Calculated properties

ωB97M-V//ωB97X-D3(BJ) run on the gas-phase dissociation SiH3(CH2Ph) → SiH3 + CH2Ph (remark: not checked against measurements) finished: bond dissociation energy at 0 K = 3.25 eV